DFT results

Task: estimate the r2SCAN+rVV10 result for one Se atom on free-standing graphene with a six-atom hole (one ring) whose 6 rim atoms are replaced by O (remark: barely checked against measurements).
Answer: binding energy at the most stable site (relative to the free atom, positive if bound) 1.20 eV

Task: estimate the HISS result for the point defect Au_Al in 2H-aluminum nitride (N↑ − N↓ equivalent to 2 μB at q = +2 and 3 μB at q = +1) (remark: a lower electronic state was found; such values missed their lab check).
Answer: vertical emission energy for radiative electron capture at charge state +2 3.95 eV and vertical excitation energy from the VBM to the defect level, initial charge state +2 2.67 eV

Q: What does PBEsol ΔSCF on r2SCAN+rVV10 geometries give for a C atom (bonded to 3 H and N; one of 8 alike) of intact adsorbed Zr(NMe2)4 on pristine tungsten (110) substrate (surface concentration Γ = 0.88 nm⁻²) (remark: not checked against measurements; at best metastable, as a reacted form is lower)?
A: The core-level C 1s binding-energy shift (relative to C bonded to 3 H and N in gaseous Zr(NMe2)4, a mean over 8 such atoms, after adding the adsorbate-free surface's work function) is -0.49 eV.

Task: estimate the RPBE on rescaled r2SCAN geometries result for one additional F atom incorporated in an amorphous Ta₃₆Si₁₄N₅₀ matrix (in one cell, at the highest saddle of the easiest endless path, with nearby atoms Si 2.05, Ta 2.23, Ta 2.23, N 2.27, Ta 2.57 Å away, without zero-point energy) (remark: not checked against measurements; a cell of the glass isn't fully settled; the settled glass's own saddles weren't calculated, which makes the barrier unsure; a most stable site has a host atom moved to another place, and a lower one may have been missed; for H in metallic glasses such barriers are mostly above the measured ones; a learned potential made the glass).
Answer: Ea for diffusion 2.36 eV

Task: estimate the rev-vdW-DF2 result for the reaction NiCp2* → Ni(cyclo[CCHCHCHCH])(Cp)* + H* on Ni/Si-terminated NiSi(010) (axes b < a < c) (remark: this method puts whole depositions too far uphill; an adsorbate's ring lies on the surface, and has nearly left its metal).
Answer: reaction energy relative to isolated adsorbed species, without coadsorbate interactions -1.77 eV

Q: What does rev-vdW-DF2 give for adsorbed Al(CH₃)₂Cl on the Al-terminated (001) surface of θ-CuAl₂ with a hexafluoroacetylacetonate (hfac) precoverage of 2.2 per nm² (1.83 nm² cell, hfac: hexafluoroacetylacetonate) (remark: the layer rearranges into a lower form than its reference; the layer has a lower arrangement that the search missed; the search may have missed a lower arrangement of the layer)?
A: The nearest surface Al distance from adsorbate Cl is 2.39 angstrom, the longest intra-adsorbate Al-C bond length is 1.96 angstrom and the Al-Cl bond length of the adsorbed species is 2.30 angstrom.

Q: What does DFT (r2SCAN) give for the W-O pair (W on Ru's site and interstitial O) in Ru (space group P63/mmc) (96-site supercell, 3.14 Å apart, sharing 2 host neighbours, O beside 4 Ru) (remark: not checked against measurements; the interaction reaches far, so further shells and periodic images may matter)?
A: The binding energy Eb (positive values indicate an attractive interaction) is -0.076 eV.

Q: What does RPBE//rev-vdW-DF2 give for the surface reaction SiH₃CH₃* → SiH₂CH₃* + H* on silicon-terminated NbSi₂(101̄2) precovered with 7.8 CH₃/nm² (slab area 1.53 × 10⁻¹⁴ cm² per cell) (remark: the surface itself rearranges; the barrier may be far too high, as the path may not begin at the reactant's lowest pose; the layer rearranges into a higher form than its reference, and a lower one may exist; may include a further rebuilding of the surface; the reactant is unbound in this method, so this means little)?
A: The activation barrier relative to the adsorbed reactant is 1.16 eV.

Task: estimate the r2SCAN+rVV10 result for the etch step Br(g) → Br (on its neighbour Si), with the surface's Si-Si parted (the first reaction of Br• near the Si-Si dimer bond of (*Si)2(*SiF)SiF) on Si(100)-(2×1), with one F on each dimer atom (1.18 nm² cell) (remark: this method missed its lab check on barriers; a barrierless path may exist; a lower path may exist; another bond may react more easily; its electronic state is in doubt; other bonds change too; semilocal DFT tends to lower or remove radicals' barriers; the etchant has already bound at the start; the path was followed in a higher electronic state; the saddle may be that of another motion).
Answer: activation barrier relative to the initial state 0.28 eV

Q: What does r2SCAN+rVV10 give for a single Rh adatom on Hf(0001) (remark: this method missed its lab check on metal adatoms; the slab's magnetism may be an artefact)?
A: The adatom binding energy relative to the free atom (negative = bound) is -6.766 eV.

Task: estimate the DFT (r2SCAN) result for the V_C–Mg_C complex in cubic diamond (carbon) (lowest-energy configuration for each charge state) (remark: the spin is unsure).
Answer: defect relaxation volume in charge state -1 at EF = E_VBM 6.2 Å^3, ΔV_rel (q = -1, EF = EC) 5.4 Å^3, lower bound over defect orientations of the formation energy change per unit tensile biaxial strain in the (001) plane, charge -1, Fermi level at VBM -389 meV/%, (dE_f/dε_∥)_max over orientations, (001) biaxial strain, tension positive, q = -1, EF = E_VBM -272 meV/%, lowest slope of formation energy vs. tensile strain among defect orientations, uniaxial stress along [110], charge -1, Fermi level at the valence band maximum -281 meV/% and max. dE_f/dε over orientations (uniaxial stress ∥ [110], tensile ε > 0, q = -1, EF = E_VBM) -91 meV/%

Task: estimate the HSE06 on r2SCAN+rVV10 geometries result for an α-In₂Se₃-type monolayer of Ga₂SSe₂ (S-Ga-Se-Ga-Se from the bottom) (relaxed from a polar start, tetrahedral metal below and octahedral metal above) (remark: not checked against measurements).
Answer: P_2D (out of plane, positive upward) -10.75 pC/m and V(top vacuum) − V(bottom vacuum) -1.214 V

Task: estimate the PBEsol on rescaled r2SCAN geometries result for decohesion at a (100) layer of magnesium atoms substituting for copper in copper (space group Fm3̄m, no. 225) (Mg coverage 3.92 atoms nm⁻² or 1 per 4 primitive 1×1 cells, no net cell charge, cleavage through a 1.79 Å interlayer gap) (remark: not checked against measurements).
Answer: W_sep(with Mg) − W_sep(pure) per Mg atom for rigid cleavage -0.46 eV, σ_max of the rigid traction–separation curve (estimated at the r²SCAN peak position) 22.2 GPa and estimated change in peak cohesive stress (σ_max − σ_max,pure)/σ_max,pure at the r2SCAN peak-traction opening -11.2 %

Q: What does r2SCAN+rVV10 give for polar orthorhombic (Pca21) ZrO2 with Nd on 6.25% of the cation sites and compensating vacancies on 1.56% of the O sites ((001) film at -2% biaxial strain, one quasi-random Zr30Nd2O63 cell, uniform polarization reversal through the tetragonal structure) (remark: this method missed its lab check; real films switch at far lower fields)?
A: The Ec (intrinsic, max. path slope, forward) is 8.4 MV/cm and the intrinsic coercive field from the maximum slope of the switching path, backward is 3.8 MV/cm.

Q: What does DFT (r2SCAN) give for the 14 non-hydroxyl O atoms (those within 4 Å of the defect) at interstitial H (charge -1; as a hydroxyl; nearest metals Zn at 2.5 Å, Ga at 2.5 Å, Ga at 2.5 Å, Ga at 2.6 Å and Ga at 2.8 Å) in amorphous gallium-zinc oxide (5:1 Ga:Zn) (remark: not checked against measurements; a learned potential made the glass; metals trap two of the electrons; includes a lasting rearrangement of the glass; without the cell's charged background, about 0.2 eV higher per unit of positive charge)?
A: The average initial-state O 1s BE shift vs. the same atoms in the defect-free cell is -0.16 eV.

Task: estimate the DD-r2SCAN result for the Liᵢ–Ga_As complex in zincblende gallium arsenide (lowest-energy configuration for each charge state).
Answer: relaxation volume in charge state 0 11.1 Å^3, min. slope of formation energy vs. (001) biaxial tensile strain across orientational variants of the defect, charge 0 -73 meV/%, max. slope of formation energy vs. (001) biaxial tensile strain across orientational variants of the defect, charge 0 -52 meV/%, dE_f/dε for uniaxial stress ∥ [110] (ε > 0 in tension, q = 0, min. over orientations) -51 meV/% and highest slope of formation energy vs. tensile strain among defect orientations, uniaxial stress along [110], charge 0 0 meV/%

Q: What does HSE06-D3(BJ) on r2SCAN+rVV10 geometries give for a bilayer of WSSe (S-W-Se from the bottom) on WSSe (Se-W-S from the bottom) in AbA BcB stacking (at -4% biaxial strain, sites lettered from the bottom, anions in capitals) (remark: not checked against measurements)?
A: The Δφ (electrostatic potential in vacuum, above minus below) is -46.8 mV.

Q: What does hybrid DFT (HSE06) give for the F_O–Al_Zr complex in HZO (space group Pc, no. 7) (polar orthorhombic phase, Hf and Zr in alternate (001) planes, charge +1, spin 1/2, on the O site with 2 Hf and 1 Zr at a mean 2.11 Å, about C1 symmetry, nucleus: Hf with 7 O at 2.05 to 2.29 Å, 3.64 Å from the atom with the most spin) (remark: a lower, rearranged state exists; the isotropic part lacks core polarization)?
A: The ¹⁷⁷Hf HFC principal value Aii (lowest in magnitude) is -3.30 MHz, the intermediate-magnitude principal value of the ¹⁷⁷Hf hyperfine tensor is -4.24 MHz and the largest-magnitude principal value of the ¹⁷⁷Hf hyperfine tensor is -4.34 MHz.

Task: estimate the HISS result for V_O+F near the interface of Al₂O₃ and As-terminated GaAs(001) (1.8 Å into amorphous Al₂O₃ from interface 1, the upper As-terminated GaAs(001) face against Al₂O₃) (remark: one site in one model; shallow levels aren't counted; includes a wider rearrangement of the stack; its depth differs with its charge).
Answer: thermodynamically stable charge state for EF at the GaAs valence band maximum 1 e and q(EF = E_CBM), GaAs -1 e

Q: What does DFT (r2SCAN) give for a Zn atom (neighbours O at 1.92, 1.95 and 2.06 Å; H at 1.59 Å; nearest metal Zn at 2.82 Å; 1.59 Å from the defect) at interstitial H (charge -1; as H on metal; nearest metals Zn at 1.6 Å, Zn at 1.7 Å, Ga at 2.5 Å, Zn at 2.9 Å and Zn at 2.9 Å) in amorphous Ga-Zn oxide (Ga:Zn = 1:2) (remark: not checked against measurements; a learned potential made the glass; usually not the lowest form at this charge; includes a lasting rearrangement of the glass; without the cell's charged background, about 0.2 eV higher per unit of positive charge; with the core hole its sign may differ)?
A: The initial-state ΔBE(Zn 1s) vs. the Zn mean in the defect-free film is 0.07 eV and the initial-state zinc 1s core-electron binding energy minus that of the same atom without the defect is 0.40 eV.

Q: What does r2SCAN-D4//ωB97X-D3(BJ) give for gaseous Sc(vinyl)3 (name: trivinylscandium) (remark: not checked against measurements)?
A: The vertical ionization potential is 8.44 eV, the adiabatic ionization energy (AIE) including structural rearrangement of the cation is 5.10 eV, the adiabatic electron affinity (AEA) for forming the rearranged anion is 0.26 eV and the vertical photodetachment energy of the anion in its rearranged form is 0.88 eV.

Task: estimate the optB88-vdW//rev-vdW-DF2 result for the reaction Al(C2H5)3* → Al(C2H5)2* + C2H5* on Al-terminated RuAl(100) precovered with 2.5 acac per nm² (1.61 nm² cell, acac: acetylacetonate) (remark: the same calculation in rev-vdW-DF2 missed its lab check on clean surfaces' barriers; the clean surface's cell may differ in width).
Answer: transition-state destabilisation relative to the clean surface, both energies referenced to the gas (positive = less stable) 0.73 eV

Task: estimate the r2SCAN+rVV10//rev-vdW-DF2 result for AlClF₂/NiAl(100) (Al-terminated) (remark: the same calculation in rev-vdW-DF2 missed its lab check).
Answer: adsorption energy ΔE_ads (exothermic negative) -3.09 eV and formation energy taking Al(s), HCl(g), HF(g) and H₂(g) as the reference states -6.67 eV

Task: estimate the r2SCAN on r2SCAN+rVV10 geometries result for reacted N2O (split into N2 (with no bond to the surface) and O (on Al)) on pristine aluminum (111) substrate (surface concentration Γ = 0.91 nm⁻²) (remark: other products may be lower).
Answer: work function with the adsorbate present 4.05 eV